When Hf2GaN in R3m (at 2.5 GPa) is calculated with DFT-r2SCAN, the volumetric strain is -1.454 %.
When alpha-cristobalite SiO₂ is calculated with r2SCANh, the calculated energy gap is 7.1 eV. Experimentally, SiO2 (amorphous) has a band gap of 8.9 eV (approximate).
When Co₈Sn in I4/mmm is calculated with DFT (LDA) (remark: doubtful: it includes the strain energy of another functional's geometry), the formation energy from the elements is 0.1 eV/atom.
We ran DFT (LDA) on WCu₅ in R32 and found that its mean atomic volume is 12 Å³ per atom.
We ran PET-OMat-S (machine-learned potential) on Ni₂CuZn in C2/m and found that its bulk modulus is 163 GPa.
We ran PBEsol+D3(BJ) on CdGePAs in I2₁2₁2₁ and found that its formation energy from the elements is 0.0 eV/atom.
When In₄Sn₂SeS in I-4 is calculated with DFT-r2SCAN, the mean atomic volume is 32 Å³ per atom.
When Ir₂RhCu in Pmm2 is calculated with PET-OMat-S (machine-learned potential), the bulk modulus is 258 GPa.
We ran DFT-r2SCAN on RuB in P-6m2 and found that its Debye characteristic temperature from elastic data is 699.6 K.
We ran DFT-r2SCAN on CuV₂O₆ in P-1 (-1% [001] uniaxial strain) and found that its lowest zone-center optical phonon frequency (negative if imaginary) is 106.0 cm⁻¹.
We ran DFT-r2SCAN on Fe4SbAs in Imma (remark: without LO-TO splitting) and found that its highest optical phonon frequency at Γ is 302 cm⁻¹.
When TiRuCoP₂ in I-4m2 (in the ScRuCoP₂ lattice) is calculated with DFT-r2SCAN, the average nearest-neighbor distance ⟨d_NN⟩ is 2.370 Å and the mean distance between the titanium site and the 16 closest atoms is 2.964 Å.